DFT results

Ra4CaS5 (R-3m) was studied in r2SCAN+rVV10, where its distance between the nearest calcium and sulfur atoms equals 3.00 Å and its distance between the nearest radium and sulfur atoms equals 3.26 Å.